DFT results

Calculations on Mo2GaCuO8 (C2/c) with DFT (r2SCAN) yield an average Bader charge of Cu of 1.09 e, an average Bader charge of Ga of 2.06 e, an average Bader charge of Mo of 2.79 e and an average Bader charge of O of -1.09 e.

With DFT (r2SCAN), we obtain for Au3La (Fm-3m) an average Bader charge of La of 1.71 e and an average Bader charge of Au of -0.57 e.

With DFT (r2SCAN), we obtain for HfTiSnC (P-3m1) an average Bader charge of Hf of 1.60 e, an average Bader charge of Ti of 1.50 e, an average Bader charge of Sn of -0.92 e and an average Bader charge of C of -2.19 e.

Calculations on ScCaB4 (P6/mmm) with DFT (r2SCAN) yield an average Bader charge of Ca of 1.31 e, an average Bader charge of Sc of 1.64 e and an average Bader charge of B of -0.74 e.

Calculations on In3Ni2Sr (Cmcm) with DFT (r2SCAN) yield an average Bader charge of Sr of 1.33 e, an average Bader charge of Ni of -0.47 e and an average Bader charge of In of -0.13 e.

Calculations on VRh (Cmmm) with DFT (r2SCAN) yield an average Bader charge of V of 1.06 e and an average Bader charge of Rh of -1.06 e.

With r²SCAN+rVV10, we obtain for Rb2LiNbTe4 (Fddd) an average Bader charge of Rb of 0.82 e, an average Bader charge of Li of 0.86 e, an average Bader charge of Nb of 1.32 e and an average Bader charge of Te of -0.96 e.

Calculations on Rh5NiMn2B2 (P4/mbm) with DFT (r2SCAN) yield an average Bader charge of Mn of 0.97 e, an average Bader charge of Ni of 0.14 e, an average Bader charge of Rh of -0.44 e and an average Bader charge of B of 0.05 e.

Calculations on Ir3CaP2 (C2/m) with DFT (r2SCAN) yield an average Bader charge of Ca of 1.41 e, an average Bader charge of Ir of -0.40 e and an average Bader charge of P of -0.11 e.

With r²SCAN+rVV10, we obtain for La3Pd3Bi4 (I-43d) an average Bader charge of La of 1.52 e, an average Bader charge of Pd of -0.86 e and an average Bader charge of Bi of -0.50 e.

With r²SCAN+rVV10, we obtain for CsAcTiS4 (P21/m) an average Bader charge of Cs of 0.83 e, an average Bader charge of Ac of 2.10 e, an average Bader charge of Ti of 1.77 e and an average Bader charge of S of -1.17 e.

Calculations on In2K3CsCl6 (C2/m) with r²SCAN+rVV10 yield an average Bader charge of Cs of 0.84 e, an average Bader charge of K of 0.85 e, an average Bader charge of In of 0.77 e and an average Bader charge of Cl of -0.82 e.